We ran mTASK on a (110)-oriented WRhPt surface (I4mm) (d_slab = 11.7 Å) and found that its density of states N(E) averaged over approximately E_F ± 0.2 eV is 0.774 states/eV per atom.
We ran DFT (r2SCAN) on a (100)-oriented LaCu2GaGe surface (P4/nmm) (d_slab = 6.3 Å) and found that its workfunction is 3.65 eV.
When a (010)-oriented SnGeSi surface (Imma) (H-terminated 6.3 Å slab) is calculated with DFT-PBEsol, the electron affinity (EA) is 3.74 eV.
We ran DFT (r2SCAN) on neutral Ga_Zn in ZnGa2S2Te2 (P1) (calculated in a cell of 35 atoms) and found that its mean radial displacement of the defect's first coordination shell (positive outward) is 0.041 Å and its maximum host-atom displacement Δr_max is 0.095 Å.
We ran r2SCAN+D3(BJ) on a (110)-oriented Ca2Mg3Y surface (P4/mmm) (d_slab = 5.4 Å) and found that its surface energy σ is 0.83 J m⁻².
When a (110)-oriented Co2V2O7 surface (C2/m) (d_slab = 9.8 Å) is calculated with HSEsol, the ionization potential is 7.77 eV.
We ran SOGGA on Zr3B4 (Immm) and found that its density of states N(E) averaged over approximately E_F ± 0.2 eV is 0.478 states/eV per atom.
When neutral Li_Na in NaLiTa2S4 (P-3m1) (calculated in a cell of 72 atoms) is calculated with DFT (r2SCAN), the computed widest gap in the density of states around E_F is 0.799 eV and the computed highest occupied to lowest unoccupied eigenvalue gap is 0.799 eV.